r2SCAN run on cubic trimolybdenum silicide (Pm3̄n), titanium replacing molybdenum finished: relaxation volume (216-site supercell) = -0.1 Å³, distance from the defect atom to the nearest Mo atom = 2.42 Å, Bader charge of the Ti defect atom = 1.21 e
DD-r2SCAN run on 4H-silicon carbide, oxygen–phosphorus complex (O_C–P_C), most stable geometry for each charge state (remark: not checked against measurements) finished: relaxation volume (charge +1, Fermi level at the valence band top) = 13.1 Å³, relaxation volume (charge +1, Fermi level at the conduction band bottom) = 13.6 Å³, slope of the formation energy with tensile biaxial strain in the (001) plane (charge +1, Fermi level at the valence band top) = -343 meV/%, slope of the formation energy with tensile strain under uniaxial stress along [100] (charge +1, Fermi level at the valence band top, minimum over orientations) = -227 meV/%, slope of the formation energy with tensile strain under uniaxial stress along [100] (charge +1, Fermi level at the valence band top, maximum over orientations) = 15 meV/%
r2SCAN run on tetragonal Os₂Al₃ (I4/mmm), nitrogen interstitial defect finished: relaxation volume (245-site supercell) = 6.4 Å³, distance from the defect atom to the nearest Al atom = 1.87 Å, Bader charge of the N defect atom = -1.79 e
r2SCAN run on wurtzite GaN (P63mc), interstitial B, in the lowest form on its migration path (remark: a rival form or path lies close; not checked against measurements) finished: relaxation volume (charge +1, Fermi level at the valence band top) = 14.2 Å³, relaxation volume (charge +1, Fermi level at the conduction band bottom) = 19.9 Å³
HSEsol run on wurtzite AlN (P63mc), Mg on Al's site next to interstitial H, in its lowest form at each charge (remark: not checked against measurements) finished: relaxation volume (charge 0) = 6.5 Å³, slope of the formation energy with tensile biaxial strain in the (001) plane (charge 0) = -127 meV/%, slope of the formation energy with tensile strain under uniaxial stress along [100] (charge 0, minimum over orientations) = -68 meV/%, slope of the formation energy with tensile strain under uniaxial stress along [100] (charge 0, maximum over orientations) = -33 meV/%
DD-r2SCAN run on diamond cubic Si (Fd-3m), C on Si's site next to interstitial F, in its lowest form at each charge finished: relaxation volume (charge -1, Fermi level at the valence band top) = -17.9 Å³, relaxation volume (charge -1, Fermi level at the conduction band bottom) = -15.2 Å³, slope of the formation energy with tensile biaxial strain in the (001) plane (charge -1, Fermi level at the valence band top, minimum over orientations) = 139 meV/%, slope of the formation energy with tensile biaxial strain in the (001) plane (charge -1, Fermi level at the valence band top, maximum over orientations) = 141 meV/%, slope of the formation energy with tensile strain under uniaxial stress along [110] (charge -1, Fermi level at the valence band top, minimum over orientations) = 59 meV/%, slope of the formation energy with tensile strain under uniaxial stress along [110] (charge -1, Fermi level at the valence band top, maximum over orientations) = 73 meV/%
PBEsol run on gold, tungsten-vacancy complex (W_Au–V_Au), lowest-energy structure on the migration pathway (remark: this method missed its lab check) finished: relaxation volume = -8.3 Å³
DD-r2SCAN run on magnesia, gold replacing magnesium, most stable geometry for each charge state (remark: the spin is unsure; not checked against measurements) finished: relaxation volume (charge +1, Fermi level at the valence band top) = 7.2 Å³, relaxation volume (charge +1, Fermi level at the conduction band bottom) = 17.5 Å³
r2SCAN run on orthorhombic titanium monosilicide (Pnma), nickel replacing titanium finished: relaxation volume (192-site supercell) = -3.5 Å³, distance from the defect atom to the nearest Si atom = 2.41 Å, displacement of the Ni defect atom from the center of its site = 0.18 Å, Bader charge of the Ni defect atom = -0.10 e
HSE06 run on β-gallia (C2/m), nitrogen–vacancy complex (N_O–V_Ga), most stable geometry for each charge state (remark: an unsure charge correction; not checked against measurements) finished: relaxation volume (charge +4, Fermi level at the valence band top) = 4.8 Å³, relaxation volume (charge +4, Fermi level at the conduction band bottom) = 34.5 Å³
DD-r2SCAN run on alpha-aluminium oxide, copper interstitial defect, most stable geometry for each charge state (remark: not checked against measurements) finished: relaxation volume (charge +2, Fermi level at the valence band top) = 11.5 Å³, relaxation volume (charge +2, Fermi level at the conduction band bottom) = 27.6 Å³
r2SCAN run on α-quartz silicon dioxide, nitrogen–hydrogen complex (N_O–Hᵢ), most stable geometry for each charge state (remark: not checked against measurements) finished: relaxation volume (charge 0) = 5.5 Å³, slope of the formation energy with tensile biaxial strain in the (001) plane (charge 0) = -28 meV/%, slope of the formation energy with tensile strain under uniaxial stress along [100] (charge 0, minimum over orientations) = -23 meV/%, slope of the formation energy with tensile strain under uniaxial stress along [100] (charge 0, maximum over orientations) = -5 meV/%
r2SCAN run on cubic BAs (F-43m), C on As's site, in its lowest form at each charge (remark: not checked against measurements) finished: relaxation volume (charge -1, Fermi level at the valence band top) = -17.0 Å³, relaxation volume (charge -1, Fermi level at the conduction band bottom) = -15.9 Å³, slope of the formation energy with tensile biaxial strain in the (001) plane (charge -1, Fermi level at the valence band top) = 229 meV/%, slope of the formation energy with tensile strain under uniaxial stress along [110] (charge -1, Fermi level at the valence band top) = 113 meV/%
r2SCAN run on orthorhombic calcium monosilicide (Cmcm), oxygen interstitial defect finished: relaxation volume (192-site supercell) = 5.9 Å³, distance from the defect atom to the nearest Si atom = 1.70 Å, Bader charge of the O defect atom = -1.65 e
r2SCAN run on CoAl (Pm-3m), F trapped at a vacancy of Co, F next to 1 Co and 4 Al (remark: run without spin, though r2SCAN would give the crystal moments; rough, from a coarse k-mesh) finished: relaxation volume = 3.6 Å³
r2SCAN run on orthorhombic hafnium monosilicide (Pnma), hafnium-on-silicon antisite finished: relaxation volume (192-site supercell) = 14.2 Å³, distance from the defect atom to the nearest Si atom = 2.60 Å, displacement of the Hf defect atom from the center of its site = 0.26 Å, Bader charge of the Hf defect atom = 0.17 e
DD-r2SCAN run on beta-silicon nitride, silver interstitial defect, most stable geometry for each charge state (remark: not checked against measurements) finished: relaxation volume (charge +1, Fermi level at the valence band top) = 4.0 Å³, relaxation volume (charge +1, Fermi level at the conduction band bottom) = 6.3 Å³, slope of the formation energy with tensile biaxial strain in the (001) plane (charge +1, Fermi level at the valence band top) = -181 meV/%, slope of the formation energy with tensile strain under uniaxial stress along [100] (charge +1, Fermi level at the valence band top) = -52 meV/%
r2SCAN run on monoclinic HZO (Pc), gallium–vacancy complex (Ga_Hf–V_O), ordered alloy, ground-state structure in each charge state (remark: not checked against measurements) finished: relaxation volume (charge +2, Fermi level at the valence band top) = -2.9 Å³, relaxation volume (charge +2, Fermi level at the conduction band bottom) = 1.3 Å³
DD-r2SCAN run on zinc-blende SiGe, fluorine–hydrogen complex (Fᵢ–Hᵢ), ordered alloy, ground-state structure in each charge state (remark: not checked against measurements) finished: relaxation volume (charge 0) = 17.3 Å³, slope of the formation energy with tensile biaxial strain in the (001) plane (charge 0) = -122 meV/%, slope of the formation energy with tensile strain under uniaxial stress along [110] (charge 0, minimum over orientations) = -68 meV/%, slope of the formation energy with tensile strain under uniaxial stress along [110] (charge 0, maximum over orientations) = -49 meV/%
r2SCAN run on monoclinic zirconium oxide (P2₁/c), strontium replacing zirconium, most stable geometry for each charge state (remark: not checked against measurements) finished: relaxation volume (charge -2, Fermi level at the valence band top) = 14.3 Å³, relaxation volume (charge -2, Fermi level at the conduction band bottom) = 14.1 Å³, slope of the formation energy with tensile biaxial strain in the (001) plane (charge -2, Fermi level at the valence band top) = -298 meV/%, slope of the formation energy with tensile strain under uniaxial stress along [100] (charge -2, Fermi level at the valence band top) = -141 meV/%
r2SCAN run on molybdenum, palladium-vacancy complex (Pd_Mo–V_Mo), lowest-energy structure on the migration pathway (remark: the same calculation in PBEsol missed its lab check) finished: relaxation volume = -6.7 Å³
r2SCAN run on trigonal Ni₂Al₃ (P3̄m1), interstitial aluminum finished: relaxation volume (180-site supercell) = 7.2 Å³, distance from the defect atom to the nearest Al atom = 2.58 Å, Bader charge of the Al defect atom = 0.85 e
PBEsol run on cubic indium sesquioxide, lithium interstitial defect, lowest-energy structure on the migration pathway (remark: not checked against measurements) finished: relaxation volume (charge +1, Fermi level at the valence band top) = 6.1 Å³, relaxation volume (charge +1, Fermi level at the conduction band bottom) = 11.4 Å³
r2SCAN run on CuAl (C2/m), Al vacancy, site of multiplicity 4 and symmetry m, lowest such form found, cell with β = 125° finished: relaxation volume (100-site supercell) = -3.6 Å³
r2SCAN run on aluminum, substitutional vanadium atom (remark: the same calculation in PBEsol missed its lab check) finished: relaxation volume = -3.0 Å³, slope of the formation energy with tensile biaxial strain in the (111) plane = 20 meV/%, slope of the formation energy with tensile strain under uniaxial stress along [100] = 6 meV/%
DD-r2SCAN run on ferroelectric orthorhombic hafnium dioxide, carbon–carbon complex (C_O–C_O), most stable geometry for each charge state (remark: not checked against measurements) finished: relaxation volume (charge 0) = 6.8 Å³, slope of the formation energy with tensile biaxial strain in the (001) plane (charge 0) = -374 meV/%, slope of the formation energy with tensile strain under uniaxial stress along [100] (charge 0) = -147 meV/%
RPBE run on alpha-cobalt, niobium-vacancy complex (Nb_Co–V_Co), lowest-energy structure on the migration pathway (remark: a rival form or path lies close; this method missed its lab check) finished: relaxation volume = 2.1 Å³
RPBE run on C54 titanium disilicide, carbon replacing silicon (remark: not checked against measurements) finished: relaxation volume = -6.9 Å³, slope of the formation energy with tensile biaxial strain in the (001) plane = 66 meV/%, slope of the formation energy with tensile strain under uniaxial stress along [100] = 18 meV/%
PBEsol run on orthorhombic platinum silicide (Pnma), oxygen interstitial defect (remark: the crystal distorts easily, so it may depend on the cell; may depend on the cell's size) finished: relaxation volume (192-site supercell) = 10.8 Å³, distance from the defect atom to the nearest Si atom = 1.66 Å, Bader charge of the O defect atom = -1.61 e
r2SCAN run on cubic copper (Fm3̄m), chlorine interstitial defect finished: relaxation volume (216-site supercell) = 28.4 Å³, distance from the defect atom to the nearest Cu atom = 2.18 Å, Bader charge of the Cl defect atom = -0.70 e
r2SCAN run on orthorhombic dinickel silicide (Pnma), cobalt replacing nickel, Ni (4c), 1NN: Si, 2.32 Å finished: relaxation volume (192-site supercell) = -0.6 Å³, distance from the defect atom to the nearest Si atom = 2.29 Å, Bader charge of the Co defect atom = -0.21 e
HSE06 run on CuAu-I ordered InGaAs₂, vacancy–hydrogen complex (V_In–Hᵢ), ordered alloy, ground-state structure in each charge state (remark: not checked against measurements) finished: relaxation volume (charge -1, Fermi level at the valence band top) = -18.3 Å³, relaxation volume (charge -1, Fermi level at the conduction band bottom) = -34.9 Å³, slope of the formation energy with tensile biaxial strain in the (001) plane (charge -1, Fermi level at the valence band top) = 184 meV/%, slope of the formation energy with tensile strain under uniaxial stress along [100] of the tetragonal cell (charge -1, Fermi level at the valence band top, minimum over orientations) = 58 meV/%, slope of the formation energy with tensile strain under uniaxial stress along [100] of the tetragonal cell (charge -1, Fermi level at the valence band top, maximum over orientations) = 122 meV/%